With DFT-r2SCAN, we obtain for L10 VIr an elastic constant C13 of 224.7 GPa, an elastic constant C33 of 450.0 GPa, an elastic constant C44 of 154.0 GPa, a Poisson's ratio (Hill) of 0.314, a longitudinal wave velocity of the polycrystalline aggregate of 5.630 km/s and a polycrystalline transverse sound velocity of 2.932 km/s.
With DFT-PBEsol, we obtain for TiTa7 (P4/mmm, no. 123) (uniaxial [001] strain of -1%) a V/N of 17.5 A^3/atom.
With DFT-r2SCAN, we obtain for PbRhO3 (P6_3/mmc, no. 194) (using the BaRhO3 cell parameters) a R at 589 nm of 22.92 %, an index of refraction at 589 nm of 2.587, an optical extinction coefficient at a wavelength of 589 nm of 0.747 and an index of refraction at 193 nm of 1.419.
With SevenNet-0 (machine-learned potential), we obtain for BaSrFeSbO6 (F-43m, no. 216) a V/N of 13.4 A^3/atom.
With DFT-PBEsol, we obtain for HfNi4S4 (I-42m, no. 121) a lowest ω_opt(Γ) (< 0 if imaginary) of 78.48 cm⁻¹.
With DFT-PBEsol, we obtain for TaNb11 (Immm, no. 71) ((010) biaxial strain, ε = +1%) a density of states within about 0.4 eV of the Fermi energy of 1.410 states/eV per atom, a strain energy of 1.782 meV atom⁻¹ and a mean in-plane stress (negative in compression) of 1.572 GPa.
With DFT-PBEsol, we obtain for ZrGaNi6 (P4/mmm, no. 123) a lowest ω_opt(Γ) (< 0 if imaginary) of 124.0 cm⁻¹.
With SCAN+rVV10, we obtain for InBP2 (P3m1, no. 156) ((0001) biaxial strain, ε = -0.75%) a computed energy band gap of 0.00 eV.